DFT results

BiFeO4 (I4_1md) / Boltzmann equation in r²SCAN+U / share of the lattice thermal conductivity that is tunnelling between modes at 300 K by the Boltzmann equation in r2SCAN+U: 3.68 % / mean width of the phonons, as a share of their frequency, in r2SCAN+U at 300 K: 1.8 %
In7AlAs8 (F-43m) / DFT-r2SCAN / volume: 27.7 Å³ per atom
Y2CTe (R-3m) / DFT-HSE06 / net magnetic moment: 0.00 μB per atom
NaTbSe2 (R-3m) / DFT-r2SCAN / density: 5.50 g/cm³ / energy above competing phases: -146 meV/atom
CaHfN2 (R-3m) / r²SCAN+rVV10 / formation energy: -1.89 eV per atom
BaLa3Se4 (R-3m) / r²SCAN+rVV10 / density: 6.07 g/cm³ / energy above competing phases: 16 meV/atom / cohesive energy: 5.49 eV/atom / states at Fermi level: 0.51 per eV per atom
(0001) Hf5Ge3 surface (P6_3/mcm) / DFT-r2SCAN / work function: 3.45 eV
Bi4O7 (P-1) / DFT-r2SCAN / formation energy: -1.20 eV per atom